| Formula | Case | Functional | Remark | Change in ionization potential relative to the bare film (from the bulk VBM, averaged over both surfaces) [eV] |
|---|---|---|---|---|
| polar o-phase (Pca21) Hf₀.₅Zr₀.₅O₂ (001) film with 3 layers of metal ions and vacuum on both sides | 2 H₂O adsorbed per side and 1 H⁺ moved to the negative side from the positive side for every 26 Å², alternately stacked Hf and Zr planes, polar direction parallel to c | r2SCAN+rVV10 | not checked against measurements; the bare film is only metastable; sensitive to the arrangement of H | -1.59 |